## orthorhombic LiRbI₂ [Cmcm]
r²SCAN results
remark: without LO-TO splitting
highest phonon wavenumber at q = 0 (without LO–TO splitting): 310 cm-1

## Ti2CuAl3 [Cmmm]
HSE06 results
remark: without LO-TO splitting
highest phonon wavenumber at q = 0 (without LO–TO splitting): 360 cm-1

## AgNCO [Cmcm], +2% biaxial strain in the (100) plane, other dimensions held
HSE06+D3 results
remark: doubtful: it relaxed to a cell whose proportions differ from the given one's by over 8%; without LO-TO splitting
highest phonon wavenumber at q = 0 (without LO–TO splitting): 2283 cm-1

## orthorhombic Fe₂MnSi₃ [Cmmm]
PET-OMat-S (machine-learned potential) results
remark: without LO-TO splitting
highest phonon wavenumber at q = 0 (without LO–TO splitting): 444 cm-1

## FrScS2 [P63/mmc]
SG4 results
remark: without LO-TO splitting
highest phonon wavenumber at q = 0 (without LO–TO splitting): 353 cm-1

## orthorhombic CuAgAu₂ [Immm]
SevenNet-0 (machine-learned potential) results
remark: without LO-TO splitting
highest phonon wavenumber at q = 0 (without LO–TO splitting): 152 cm-1

## trigonal BiIn₄ [P-3m1], -1.6% strain applied along the [1-100] axis
r²SCAN results
remark: without LO-TO splitting
highest phonon wavenumber at q = 0 (without LO–TO splitting): 111 cm-1

## rhombohedral Mg₅Cd₂S₇ [R3m]
PBEsol results
remark: without LO-TO splitting
highest phonon wavenumber at q = 0 (without LO–TO splitting): 406 cm-1

## orthorhombic MoTiN [Imma]
PBEsol results
remark: without LO-TO splitting
highest phonon wavenumber at q = 0 (without LO–TO splitting): 638 cm-1

## HfTaPt4 [Pmmm]
PBEsol results
remark: without LO-TO splitting
highest phonon wavenumber at q = 0 (without LO–TO splitting): 178 cm-1

## rhombohedral AlInSc₅N₇ [R3m]
PET-OMat-S+D3(BJ) (machine-learned potential) results
remark: without LO-TO splitting
highest phonon wavenumber at q = 0 (without LO–TO splitting): 669 cm-1

## orthorhombic Ba₅SSe₄ [Immm]
PBEsol results
remark: without LO-TO splitting
highest phonon wavenumber at q = 0 (without LO–TO splitting): 191 cm-1